r²SCAN+rVV10 run on Ta₂Ni(110)/hexagonal CdS(0001)A (remark: this method failed a lab check: work of separation) finished: interface separation energy = 2.73 J/m2
r²SCAN+rVV10 run on P6/mmm NbAu2(10-11) on P41212 Ti5Si4(001) finished: interface separation energy = 3.40 J/m2, minimum interfacial distance = 2.33 Å, contact potential difference V_CPD = 0.797 eV
r²SCAN+rVV10 run on LaSeF(101̄4)/BaHCl(001), coincidence cell 3 finished: interface separation energy = 0.529 J/m2, minimum interfacial distance = 2.67 Å, interface dipole = -0.0955 eV
r²SCAN+rVV10 run on RhSi(100)/Au(100) finished: interface separation energy = 2.37 J/m2, minimum interfacial distance = 2.47 Å, contact potential difference V_CPD = -0.590 eV